bixbyite In₂O₃ (space group Ia3̄, No. 206), O-Ti pair (Oᵢ–Ti_In), charge +2, spin 1/2, on the In site with 6 O at a mean 2.19 Å, about C1 symmetry, nucleus: In with 6 O at 2.10 to 2.31 Å, 4.52 Å from the atom with the most spin / DD-PBE0 on HSE06 geometries / ¹¹⁵In nuclear quadrupole coupling constant 201 MHz / spin density integrated over the atom's Voronoi cell -0.001 electrons